Computed values

When the (010) facet of Al2 Ga1 N3 [#44] (14.1 Å thick film) is calculated with PBE+D3(BJ), the ionization potential (IP) is 5.6 eV.
When the (100) surface of CdBiS2Br [C2/m] (19.9 Å film) is calculated with r2SCAN, the ionization potential (IP) is 5.2 eV.
We ran r2SCAN+D3(BJ) on a (110) slab of In1 Sb1 (thickness ≈ 9 Å) and found that its ionization potential (IP) is 4.8 eV.
When the (10-10) facet of F6 K2 Pt1 [#164] (10.2 Å thick film) is calculated with r2SCAN, the ionization potential (IP) is 6.3 eV.
When a sulfur dopant on a nitrogen site in a sheet of B1 N1 (1/16 substitution) is calculated with r2SCAN+D3(BJ) (remark: doubtful), the ionization potential (IP) is 3.0 eV.
When a 2D form of H6 Na2 O6 Sn1 [#148] (2L) is calculated with PBE+D3(BJ), the ionization potential (IP) is 5.8 eV.
We ran PBEsol on the (010) facet of B4 N3 P1 [#8] (6.8 Å thick film) and found that its ionization potential (IP) is 5.7 eV.
We ran LDA on the (010) facet of N2 O1 Si2 [#36] (5.5 Å thick film) and found that its ionization potential (IP) is 6.4 eV.
When the (001) facet of B1 Cs1 Se3 [#14] (5.9 Å thick film) is calculated with PBE, the ionization potential (IP) is 4.5 eV.
We ran r2SCAN on the (11-20) surface of Ca2Cl3Br [P-6m2] (4.7 Å film) and found that its ionization potential (IP) is 7.0 eV.
When a 2D form of Mo1 S1 Se1 [#164] (3L) is calculated with PBE+D3(BJ) (remark: doubtful), the ionization potential (IP) is 5.3 eV.
When a (110) slab of Bi1 Ga1 (ca. 9 Å thick, outermost bismuth exchanged for arsenic) is calculated with PBEsol, the ionization potential (IP) is 4.5 eV.